{"compound": "In2Co6CN", "space_group": "Fm-3m, #225", "method": "r2SCAN meta-GGA", "remark": "doubtful: the reference from which the result counts may be unsound", "formation energy referenced to the Pm-3m phases of Co3InN and Co3InC [meV per atom]": -33.92}